Calculated properties

| crystal | space group | case | theory | result |
|---|---|---|---|---|
| λ-WFe2 | - | (0001) surface plane, 3 Fe termination above W | r²SCAN | E_vac − EF 4.61 eV |
| Hf2Zr2C3 | C2/m | - | r²SCAN | ΔHf -0.95 eV/atom |